Calculated properties

Within Boltzmann equation in r²SCAN, with Cd's mass set to 200.6, MgCd3S4 (P-43m) (temperature: 300, mass of: Cd, mass: 200.6) is found to have an orientation-averaged phonon thermal conductivity at 300 K from the Boltzmann transport equation using r²SCAN and a modified mass for one element of 6.96 W m⁻¹ K⁻¹, a lattice thermal conductivity along the most conductive direction at 300 K (BTE, r2SCAN, atomic mass of one element changed) of 6.96 W m⁻¹ K⁻¹, a minimum over directions of the lattice thermal conductivity κl at 300 K from r2SCAN Boltzmann transport with mass substitution on one element of 6.96 W m⁻¹ K⁻¹, a lattice thermal conductivity anisotropy κ_max/κ_min at 300 K with one element's mass changed (BTE, r2SCAN) of 1.00, an isotopically pure average lattice thermal conductivity at 300 K (r2SCAN, BTE, one element's mass changed) of 7.31 W m⁻¹ K⁻¹ and a mean fractional linewidth ⟨Γ/ω⟩ at T = 300 K from the phonon BTE (r2SCAN, one element assigned a different mass) of 1.11 %. orthorhombic AgCu6Ga6 (Immm) was studied in r²SCAN, with independent particles, where its thin-film extinction coefficient (k) at λ = 365 nm equals 3.31 and its refractive index n of the film at 365 nm equals 1.41. Within r²SCAN, with HSE06's ε∞, monoclinic O8Sc2V3 (C2/m) is found to have a max. Gamma-point phonon frequency (incl. LO/TO splitting) of 828 cm⁻¹. a (100)-oriented tetragonal Al8LuMn4 surface (I4/mmm) was studied in r2SCAN meta-GGA, where its surface energy γ equals 1.60 J/m^2. Within r²SCAN+rVV10, the (102) surface of defect chalcopyrite CdGa2Se4 (I-4) is found to have a surface energy γ of 0.63 J/m^2. Within Boltzmann equation in PET-OMat, on a structure that the potential relaxed and DFT didn't, Ga4Cr2O9 (C2/m) (temperature: 300) is found to have an orientationally averaged κph at T = 300 K from the BTE with MLIP force constants of 16.60 W m⁻¹ K⁻¹, a κph at 300 K along the most thermally conductive direction, from the BTE using a machine learning potential (MLP) of 18.93 W m⁻¹ K⁻¹, a phonon thermal conductivity κph in the direction where it is lowest, from the Boltzmann equation with an ML potential at 300 K of 13.60 W m⁻¹ K⁻¹, a lattice thermal conductivity anisotropy ratio κ_max/κ_min at 300 K (BTE, machine-learned potential) of 1.39, an average lattice thermal conductivity without isotope scattering at 300 K from the Boltzmann transport equation with a machine-learned interatomic potential of 16.79 W m⁻¹ K⁻¹ and an average fractional linewidth Γ/ω at T = 300 K from the phonon BTE with an ML potential of 0.85 %. Within G0W0 from r²SCAN, rhombohedral GeInSe (R-3m) (start: r²SCAN) is found to have a lowest direct r2SCAN+G0W0 bandgap of 0.78 eV and a G₀W₀/r²SCAN gap difference Eg(direct) − Eg(fundamental) of 0.00 eV. Within r2SCAN meta-GGA, monoclinic Ag2Au8In (C2/m) is found to have a formation energy from the elements of -0.06 eV atom⁻¹.